Q: What does optB88-vdW//rev-vdW-DF2 give for AlCl adsorbed on Rh(100) (A = 1.16 nm²) (remark: not checked against measurements; the surface itself rearranges)?
A: The average adsorption energy per adsorbate at a coverage of 12.9 nm⁻² (negative if bound) is -2.95 eV.

Q: What does rev-vdW-DF2 give for an adlayer of CH3 on Al/Ru-terminated RuAl(110) (1.01 nm² cell) (remark: not checked against measurements)?
A: The average adsorption energy per adsorbate at a coverage of 1.0 nm⁻² (negative if bound) is -2.20 eV, the average adsorption energy per adsorbate at a coverage of 3.9 nm⁻² (negative if bound) is -2.24 eV, the average adsorption energy per adsorbate at a coverage of 5.9 nm⁻² (negative if bound) is -2.13 eV, the average adsorption energy per adsorbate at a coverage of 7.9 nm⁻² (negative if bound) is -1.97 eV, the average adsorption energy per adsorbate at a coverage of 8.9 nm⁻² (negative if bound) is -1.90 eV and the average adsorption energy per adsorbate at a coverage of 9.9 nm⁻² (negative if bound) is -1.78 eV.

Q: What does rev-vdW-DF2 give for an adlayer of chd on Ir(100) (1.19 nm² cell, chd: 1,3-cyclohexadiene) (remark: not checked against measurements; at best metastable in rev-vdW-DF2; a forced packing, past saturation)?
A: The average adsorption energy per adsorbate at a coverage of 4.2 nm⁻² (negative if bound) is -1.31 eV and the average adsorption energy per adsorbate at a coverage of 5.0 nm⁻² (negative if bound) is -0.54 eV.